Computed values

PET-OMat-S (machine-learned potential) gives Ir₄ErSr [F4̄3m, #216] a frequency of the lowest Γ-point optical mode (negative values denote imaginary frequencies) of 51.51 1/cm.
GGA-PBEsol predicts that K2Na2SeTe [P4mm] has a frequency of the lowest Γ-point optical mode (negative values denote imaginary frequencies) of 68.32 1/cm, a mean electronic dielectric constant ε_∞ of 4.191, an orientationally averaged refractive index in the long-wavelength limit of 2.047 and a refractive index difference n_e − n_o of -0.022.
SOGGA gives Au2PdZn [P4/mmm] a frequency of the lowest Γ-point optical mode (negative values denote imaginary frequencies) of 77.95 1/cm.
PBEsol+D3 predicts that hexabromodisilane [R3̄, #148] has a frequency of the lowest Γ-point optical mode (negative values denote imaginary frequencies) of 33.78 1/cm.
GGA-PBEsol gives Co₂TaTiSi₂ [Amm2, #38] a frequency of the lowest Γ-point optical mode (negative values denote imaginary frequencies) of 100.2 1/cm.
HSE predicts that SnB₂TiO₆ [R3̄, #148] has a frequency of the lowest Γ-point optical mode (negative values denote imaginary frequencies) of -89.56 1/cm.
r²SCAN gives AuPd₂V [P4/mmm, #123] (+1.5% uniaxial deformation along [100], cell otherwise fixed) a frequency of the lowest Γ-point optical mode (negative values denote imaginary frequencies) of 67.19 1/cm.
r²SCAN gives MoAs2 [P63/mmc] a frequency of the lowest Γ-point optical mode (negative values denote imaginary frequencies) of 61.92 1/cm.
PET-OMat-S (machine-learned potential) predicts that Pb₃Ge₅ [Amm2, #38] (biaxial ε_∥ = +1.5%, (010) plane) (remark: doubtful: it relaxed to a cell whose proportions differ from the given one's by over 8%) has a frequency of the lowest Γ-point optical mode (negative values denote imaginary frequencies) of 17.51 1/cm.
rVV10 gives Zr2SnS2Se4 [P3m1] (+2.4% uniaxial strain along [11-20], other dimensions held) a frequency of the lowest Γ-point optical mode (negative values denote imaginary frequencies) of 19.92 1/cm.
PET-MAD-S 1.6 (machine-learned potential) gives AlSrF₆ [Fm3̄m, #225] (under biaxial strain of +3.6% in the (001) plane, other dimensions fixed) a frequency of the lowest Γ-point optical mode (negative values denote imaginary frequencies) of 28.18 1/cm.
GGA-PBEsol predicts that CuLuBaSe₃ [Cmcm, #63] has a frequency of the lowest Γ-point optical mode (negative values denote imaginary frequencies) of 44.93 1/cm.
GGA-PBEsol predicts that Sc2AlN3 [P-3m1] (+2.4% biaxial strain in the (0001) plane) has a frequency of the lowest Γ-point optical mode (negative values denote imaginary frequencies) of 178.3 1/cm, a Tr(κ_L)/3 at room temperature of 15.20 W/(m K), a c-axis lattice thermal conductivity at room temperature of 15.76 W/(m K) and a Tr(κ_L)/3 at room temperature with zero isotopic mass variance of 15.20 W/(m K).
GGA-PBEsol gives Zn₃S₂Se [R3m, #160] a frequency of the lowest Γ-point optical mode (negative values denote imaginary frequencies) of 36.39 1/cm, a Tr(κ_L)/3 at room temperature of 15.33 W/(m K), an in-plane (⊥ c) lattice thermal conductivity at room temperature of 17.16 W/(m K), a c-axis lattice thermal conductivity at room temperature of 11.66 W/(m K) and a Tr(κ_L)/3 at room temperature with zero isotopic mass variance of 15.98 W/(m K).
SevenNet-l3i5 (machine-learned potential) gives Au₂V₃ [I4/mmm, #139] (remark: doubtful: it relaxed to a cell whose proportions differ from the given one's by over 8%) a frequency of the lowest Γ-point optical mode (negative values denote imaginary frequencies) of 69.83 1/cm.
r²SCAN gives gallium monoxide [Immm, #71] a frequency of the lowest Γ-point optical mode (negative values denote imaginary frequencies) of 155.8 1/cm, a Tr(κ_L)/3 at room temperature of 16.68 W/(m K) and a Tr(κ_L)/3 at room temperature with zero isotopic mass variance of 16.79 W/(m K).
GGA-PBEsol gives AlGaTi [P4/nmm, #129] a frequency of the lowest Γ-point optical mode (negative values denote imaginary frequencies) of 93.93 1/cm, a 300 K lattice-scattering resistivity in the basal plane of 32.17 μΩ·cm, a c-axis electron-phonon resistivity at room temperature of 26.46 μΩ·cm, a dimensionless electron–phonon coupling λ_el-ph of 0.339 and a mean free path l_e of conduction electrons at room temperature of 6.201 nm.
GGA-PBEsol gives InPd₂Sr [P6₃/mmc, #194] ([112̄0] axis strained uniaxially by -1%) a frequency of the lowest Γ-point optical mode (negative values denote imaginary frequencies) of 38.36 1/cm.
r²SCAN gives Ga₄NP₂As [Pmm2, #25] (same cell size and shape as Ga₄NP₂Sb) a frequency of the lowest Γ-point optical mode (negative values denote imaginary frequencies) of 74.44 1/cm.
LDA predicts that Pb3CdS2Se2 [R3m] has a frequency of the lowest Γ-point optical mode (negative values denote imaginary frequencies) of 42.79 1/cm.
MACE-MPA-0 (machine-learned potential) gives barium disilicide [P4₃32, #212] a frequency of the lowest Γ-point optical mode (negative values denote imaginary frequencies) of 67.62 1/cm.
r²SCAN predicts that stannite copper zinc germanium selenide has a frequency of the lowest Γ-point optical mode (negative values denote imaginary frequencies) of 62.81 1/cm.
GGA-PBEsol predicts that InMoHf₂ [P4/mmm, #123] (external pressure of 2 GPa) has a frequency of the lowest Γ-point optical mode (negative values denote imaginary frequencies) of 94.99 1/cm.
HSE03 predicts that SnCuAuMg [F4̄3m, #216] has a frequency of the lowest Γ-point optical mode (negative values denote imaginary frequencies) of 66.69 1/cm.
r²SCAN gives cadmium cyanamide [R3̄m, #166] ([112̄0], [11̄00] shear strain component = +2.4%) a frequency of the lowest Γ-point optical mode (negative values denote imaginary frequencies) of 187.9 1/cm, a mean electronic dielectric constant ε_∞ of 4.144 and an orientationally averaged refractive index in the long-wavelength limit of 2.036.
r²SCAN gives CuSr₆N [C2/m, #12] (same cell size and shape as Sr₆AuN) a frequency of the lowest Γ-point optical mode (negative values denote imaginary frequencies) of 50.69 1/cm.
PET-OMat-S (machine-learned potential) predicts that KInCl2 [R-3m] has a frequency of the lowest Γ-point optical mode (negative values denote imaginary frequencies) of -63.25 1/cm.
r2SCAN+D3(BJ) predicts that SnLu₂MgO₆ [R3̄, #148] (same cell size and shape as MgLa₂SnO₆) has a frequency of the lowest Γ-point optical mode (negative values denote imaginary frequencies) of 115.0 1/cm, a mean electronic dielectric constant ε_∞ of 3.820, an orientationally averaged refractive index in the long-wavelength limit of 1.955 and a refractive index difference n_e − n_o of -0.037.
r²SCAN gives Sn₆GeSi₃ [R3m, #160] a frequency of the lowest Γ-point optical mode (negative values denote imaginary frequencies) of 30.96 1/cm.
HSE03 gives In3As2 [P-3m1] a frequency of the lowest Γ-point optical mode (negative values denote imaginary frequencies) of 59.50 1/cm.
EAM (force field) predicts that AgPd₂Mg [Fm3̄m, #225] has a frequency of the lowest Γ-point optical mode (negative values denote imaginary frequencies) of 123.1 1/cm.
HSE gives GaPtHf [P6̄m2, #187] a frequency of the lowest Γ-point optical mode (negative values denote imaginary frequencies) of 89.54 1/cm.